Simulation summary

r2SCAN+U run on monoclinic Zn2Ni3O8(2 0 1) [C2/m, #12], top layer half a plane of Ni, then 2 O finished: outer atoms move out from slab middle (Ni) = -0.25 Å